Calculated properties

[r²SCAN50] LaCmBr3Cl3 (P-6), +3% axial strain in the [11-20] direction: net magnetization = 0.88 μB/atom
[PBEsol+D3(BJ)] Sr5Ca (P4/mmm): average volume per atom = 46.5 Å3/atom
[rev-vdW-DF2] VBr2I (Ama2), parallel (FM) spin order: largest local magnetic moment (spin contribution) = 1.899 μ_B, DOS near EF (about ±0.4 eV) = 0.641 states/eV per atom, DOS spin polarization near EF = 87.35 %
[HSE12s] Nb2Co2GaBi (I-42d): Debye temperature ΘD from the average sound velocity = 394.4 K